Simulation summary

At the r2SCAN level, a cobalt substitutional on zinc (CoZn) in zinc blende ZnO (1 of 16 replaced) shows a lattice parameter a of 4.562 angstrom, a doped-site bond distance d_avg, averaged over the 4 nearest neighbours of 1.971 angstrom and a per-atom volume change ΔV/V0 of -0.066 %.